[Meep, on r2SCAN with the gap of HSE06] V2MnTeO7 (space group P-1): WGP extinction ratio at 365 nm = 7.2 dB, pass-axis transmittance of the wire grid at 365 nm = 81 %
[Meep, on r2SCAN+U with the gap of HSE06] V15TiO24 (space group P1): WGP extinction ratio at 365 nm = 4.4 dB, pass-axis transmittance of the wire grid at 365 nm = 83 %
[Meep, on r2SCAN] TiScB4 (space group P6/mmm): WGP extinction ratio at 365 nm = 27.9 dB, pass-axis transmittance of the wire grid at 365 nm = 65 %
[Meep, on r2SCAN with the gap of HSE06] Pd2Se3 (space group Pmmn): WGP extinction ratio at 365 nm = 29.5 dB, pass-axis transmittance of the wire grid at 365 nm = 65 %
[Meep, on r2SCAN] MnY2Si2 (space group C2/m): WGP extinction ratio at 365 nm = 26.5 dB, pass-axis transmittance of the wire grid at 365 nm = 65 %
[an index that was given by hand] VCo2Si (space group Fm-3m), gap: HSE06, wavelength: 365, period: 100, width: 30, height: 150 (remark: with an index that was given by hand): WGP extinction ratio at 365 nm = 39.0 dB, pass-axis transmittance of the wire grid at 365 nm = 75 %, refractive index n of the film at 365 nm = 2.48, extinction coefficient k of the film at 365 nm = 5.11
[Meep, on PBEsol] half-Heusler BiPtY, gap: HSE06, wavelength: 365, period: 100, width: 30, height: 150: WGP extinction ratio at 365 nm = 27.1 dB, pass-axis transmittance of the wire grid at 365 nm = 66 %
[Meep, on r2SCAN+rVV10 with the gap of HSE06] BiOS (space group I4/mmm): WGP extinction ratio at 365 nm = 7.6 dB, pass-axis transmittance of the wire grid at 365 nm = 83 %
[Meep, on r2SCAN with the gap of HSE06] FeTlBr3 (space group Pnma): WGP extinction ratio at 365 nm = 0.1 dB, pass-axis transmittance of the wire grid at 365 nm = 96 %
[Meep, on r2SCAN] Ga3Mg5Cs2 (space group I4/mmm): WGP extinction ratio at 365 nm = 25.3 dB, pass-axis transmittance of the wire grid at 365 nm = 71 %
[Meep, on r2SCAN] ZrHf3N (space group Cm): WGP extinction ratio at 365 nm = 25.2 dB, pass-axis transmittance of the wire grid at 365 nm = 66 %
[Meep, on r2SCAN] Hf2Se3 (space group Cc): WGP extinction ratio at 365 nm = 12.6 dB, pass-axis transmittance of the wire grid at 365 nm = 72 %
[Meep, on r2SCAN+U with the gap of HSE06] MoO5P (space group Cc): WGP extinction ratio at 365 nm = 0.6 dB, pass-axis transmittance of the wire grid at 365 nm = 95 %
[an index that was given by hand] MnP-type MoAs (space group Pnma), gap: HSE06, wavelength: 365, period: 100, width: 30, height: 150 (remark: with an index that was given by hand): WGP extinction ratio at 365 nm = 33.9 dB, pass-axis transmittance of the wire grid at 365 nm = 65 %, refractive index n of the film at 365 nm = 2.81, extinction coefficient k of the film at 365 nm = 2.81
[Meep, on r2SCAN] LaBaO (space group P4/nmm): WGP extinction ratio at 365 nm = 5.2 dB, pass-axis transmittance of the wire grid at 365 nm = 50 %
[Meep, on r2SCAN] Ni7B3 (space group P63mc): WGP extinction ratio at 365 nm = 23.6 dB, pass-axis transmittance of the wire grid at 365 nm = 65 %
[Meep, on r2SCAN+rVV10 with the gap of HSE06] AgNbS2 (space group P63mc): WGP extinction ratio at 365 nm = 20.4 dB, pass-axis transmittance of the wire grid at 365 nm = 70 %
[Meep, on r2SCAN] Pd4Cr (space group I4/m): WGP extinction ratio at 365 nm = 26.1 dB, pass-axis transmittance of the wire grid at 365 nm = 68 %
[Meep, on PBEsol] Cu4Sc3Ge4 (space group Immm), gap: HSE06, wavelength: 365, period: 100, width: 30, height: 150: WGP extinction ratio at 365 nm = 31.5 dB, pass-axis transmittance of the wire grid at 365 nm = 66 %
[Meep, on r2SCAN] TiCr2Te4 (space group C2/m): WGP extinction ratio at 365 nm = 24.4 dB, pass-axis transmittance of the wire grid at 365 nm = 66 %
[Meep, on r2SCAN] TiCrRh2B2 (space group P-62m): WGP extinction ratio at 365 nm = 37.3 dB, pass-axis transmittance of the wire grid at 365 nm = 66 %
[Meep, on r2SCAN+rVV10] Pt3Te2 (space group Cmcm): WGP extinction ratio at 365 nm = 29.1 dB, pass-axis transmittance of the wire grid at 365 nm = 66 %
[Meep, on r2SCAN+rVV10] Bi2Rh3La2 (space group I213): WGP extinction ratio at 365 nm = 31.3 dB, pass-axis transmittance of the wire grid at 365 nm = 65 %
[Meep, on r2SCAN] CrTiAs2 (space group Pmma): WGP extinction ratio at 365 nm = 28.9 dB, pass-axis transmittance of the wire grid at 365 nm = 65 %
[Meep, on r2SCAN] Ti3AsN (space group Cmcm): WGP extinction ratio at 365 nm = 22.1 dB, pass-axis transmittance of the wire grid at 365 nm = 65 %
[Meep, on r2SCAN] Cu4Pd8La (space group I4/mmm): WGP extinction ratio at 365 nm = 29.9 dB, pass-axis transmittance of the wire grid at 365 nm = 67 %
[Meep, on r2SCAN with the gap of HSE06] LiLa2RuO6 (space group P21/c): WGP extinction ratio at 365 nm = 3.0 dB, pass-axis transmittance of the wire grid at 365 nm = 90 %
[Meep, on r2SCAN] SnNi2Sc2 (space group P4/mbm): WGP extinction ratio at 365 nm = 29.1 dB, pass-axis transmittance of the wire grid at 365 nm = 66 %
[Meep, on r2SCAN+rVV10] Sn4In4Ni (space group Cmmm): WGP extinction ratio at 365 nm = 28.7 dB, pass-axis transmittance of the wire grid at 365 nm = 79 %
[Meep, on r2SCAN] Y6Al3O (space group Cmc21): WGP extinction ratio at 365 nm = 19.4 dB, pass-axis transmittance of the wire grid at 365 nm = 63 %
[Meep, on r2SCAN] RuScGe (space group P-62m): WGP extinction ratio at 365 nm = 37.4 dB, pass-axis transmittance of the wire grid at 365 nm = 65 %
[Meep, on r2SCAN with the gap of HSE06] MgB4 (space group Pnma): WGP extinction ratio at 365 nm = 14.9 dB, pass-axis transmittance of the wire grid at 365 nm = 75 %